Within r2SCAN+rVV10, the band of the bend of NH bonded to two Si (5 modes per cell) at the reacting site before the step N-H* + HfCl4 → N-HfCl3* + HCl on β-Si3N4(10-10) with 4.5 NH2 and 4.5 NH per nm² (1.3 nm² cell) (remark: not checked against measurements) is found to have an infrared intensity I_⊥ (per cell, field perpendicular to the surface plane) of 2.4 km/mol.
The band of the bend of CH bonded to two C and Hf (mixed with the skeletal bend at CH bonded to two C and Hf; the 6th highest in wavenumber of 6 such; 4 modes per cell) at the reacting site after the step HfCp(NMe2)3 → Hf(C5H5)(NMe2)2* + NMe2* on clean (100) face of silicon with p(2×2)-ordered buckled dimers (slab model with a cell area of 1.2 nm²) was studied in GGA-PBEsol (remark: not checked against measurements; the product may have lower forms; rough, from few k-points), where its I_IR per cell (in-plane, x + y) equals 230 km/mol.
Within GGA-PBEsol, the band of the O-H stretch of weakly hydrogen-bonded OH bonded to Si (2 modes per cell) at the reacting site after the step O-SiMe3* + HfCl4 → O-HfCl3* + SiMe3Cl (earlier: SiMe3(NMe2) binds at O-H and loses NMe2 as HNMe2) on α-cristobalite SiO2(101) with 4.9 single silanols per nm² (1.6 nm² cell) (remark: not checked against measurements; the product may have lower forms; rough, from few k-points) is found to have an I_IR per cell (in-plane, x + y) of 640 km/mol.
The band of the antisymmetric Si-Cl stretch of Cl bonded to Si (3 modes per cell) at the reacting site before the step O-Si(SiCl3)Cl2* + H2O → O-Si(SiCl3)Cl(OH)* + HCl (earlier: Si2Cl6 binds at O-H and loses Cl as HCl; SiCl3 = trichlorosilyl) on amorphous InGaZnO4 with 6.9 OH per nm² (1.2 nm² cell) was studied in rev-vdW-DF2 (remark: not checked against measurements; one small patch, and a learned potential made the glass), where its infrared intensity I_⊥ (per cell, field perpendicular to the surface plane) equals 100 km/mol.
Within GGA-PBEsol, the band of the symmetric C-H stretch of CH3 bonded to Si (one mode per cell) at the reacting site after the step SiMe3* → SiMe2* + Me* (earlier: SiMe3(NMe2) dissociates at its bond to NMe2) on bare Ru(0001) (1.0 nm² cell) (remark: not checked against measurements; the product may have lower forms) is found to have an infrared intensity I_⊥ (per cell, field perpendicular to the surface plane) of 5.7 km/mol.
The band of the antisymmetric C-H stretch of CH3 bonded to three Mo (the lower in wavenumber of 2 such; one mode per cell) at the reacting site before the step Me* + H* → CH4 (earlier: CH4 dissociates at a bond to H) on bare (110)-oriented Mo (slab model with a cell area of 1.1 nm²) was studied in r2SCAN+rVV10 (remark: not checked against measurements), where its infrared intensity I_⊥ (per cell, field perpendicular to the surface plane) equals 0.0 km/mol.
Within rev-vdW-DF2, the band of the bend of OH bonded to three Al (the lower in wavenumber of 2 such; one mode per cell) at the reacting site after the step O-SiMe3* + AlMe3 → O-AlMe2* + SiMe4 (earlier: SiMe3(NMe2) binds at O-H and loses NMe2 as HNMe2) on hydroxyl-covered (0001) face of alpha-Al₂O₃ with 15.3 bridged OH groups/nm² (slab model with a cell area of 1.4 nm²) (remark: not checked against measurements; the product may have lower forms; less sure, as it couples to atoms that were held) is found to have an infrared intensity I_⊥ (per cell, field perpendicular to the surface plane) of 17 km/mol.
The band of the O-H stretch of hydrogen-bonded OH bonded to two Hf (one mode per cell) at the reacting site after the step O-H* + ZrCl4 → O-ZrCl3* + HCl on hydroxylated monoclinic HfO2(-111), with 2.3 terminal OH and 2.3 bridging OH per nm² (1.3 nm² cell) was studied in r2SCAN+rVV10 (remark: not checked against measurements; the product may have lower forms), where its infrared intensity I_⊥ (per cell, field perpendicular to the surface plane) equals 27 km/mol.
Within r2SCAN+rVV10, the band of the Mo-O stretch of O bonded to Mo (one mode per cell) at the reacting site after the step MoO2Cl2 → MoOCl2* + O* on bare Cu(111) (0.9 nm² cell) (remark: not checked against measurements; the product may have lower forms) is found to have an infrared intensity I_⊥ (per cell, field perpendicular to the surface plane) of 26 km/mol.
The band of the skeletal bend at N bonded to two C and two Ir (mixed with the rock of CH3 bonded to N; the highest in wavenumber of 3 such; one mode per cell) at the reacting site before the step SiMe3* → SiMe2* + Me* (earlier: SiMe3(NMe2) dissociates at its bond to NMe2) on bare (111)-oriented Ir (slab model with a cell area of 1.0 nm²) was studied in r2SCAN+rVV10 (remark: not checked against measurements), where its infrared intensity I_⊥ (per cell, field perpendicular to the surface plane) equals 0.0 km/mol.
The band of the symmetric Si-H stretch of SiH3 bonded to Ge (one mode per cell) at the reacting site after the step SiH4(g) → SiH3* + H* (at the two atoms of one dimer (bare Ge and bare Ge)) on otherwise Cl-covered Ge(001)-2×1 (2.6 nm² cell) was studied in GGA-PBEsol (remark: not checked against measurements; the product may have lower forms; rough, from few k-points), where its I_IR per cell (in-plane, x + y) equals 2.8 km/mol.
The band of the bend of GeH bonded to three Si (2 modes per cell) at the reacting site after the step O-H* + HfCl4 → O-HfCl3* + HCl on Si₀.₅Ge₀.₅(100) with every dimer's Si capped by OH and its Ge by H, the OH groups on alternate sides of the row (slab model with a cell area of 1.2 nm²) was studied in GGA-PBEsol (remark: not checked against measurements; one random arrangement of the alloy; the product may have lower forms; rough, from few k-points), where its I_IR per cell (in-plane, x + y) equals 680 km/mol.
Within GGA-PBEsol, the band of the scissor of NH2 bonded to Ga (one mode per cell) at the reacting site after the step N-H* + SiMe3(NMe2) → N-SiMe3* + HNMe2 on GaN(10-10), with one NH2 on each top Ga and one H on each top N (1.0 nm² cell) (remark: not checked against measurements; another conformer than in r2SCAN+rVV10; the product may have lower forms) is found to have an infrared intensity I_⊥ (per cell, field perpendicular to the surface plane) of 2.2 km/mol.